Computed values

Compound & Symmetry & System & Theory & (110) out-of-plane strain [%] \\
\hline
NiCo$_5$Ti$_4$ & P4/mmm, No. 123 & -1% biaxial strain in the (110) plane & GGA-PBEsol & 0.824 \\
Cd2SO & P4/mmm & -1% biaxial strain in the (110) plane & r2SCAN meta-GGA & 0.942 \\
CuAu-ordered Ga$_{0.5}$Al$_{0.5}$N & - & -0.5% biaxial strain in the (110) plane & GGA-PBE & 0.512 \\
Ni$_2$YB$_2$C & I4/mmm, No. 139 & -1.5% biaxial strain in the (110) plane & GGA-PBEsol & 1.080 \\
AuAl$_2$ & I4/mcm, No. 140 & +2.25% biaxial strain in the (110) plane & GGA-PBEsol & -3.061 \\
Hf3NbO8 & P-4m2 & +1.6% biaxial strain in the (110) plane & r2SCAN meta-GGA & -0.782 \\
TiSiO4 & I-4 & +1% biaxial strain in the (110) plane & GGA-PBE & -1.487 \\
SrCaCo2O4 & I4/mmm & +0.75% biaxial strain in the (110) plane & GGA-PBE & -0.551 \\